formula; symmetry; theory; density of states N(E) averaged over approximately E_F ± 0.2 eV [states/eV per atom]
Pd6Ge2S; P-62m; MS-PBEl; 0.365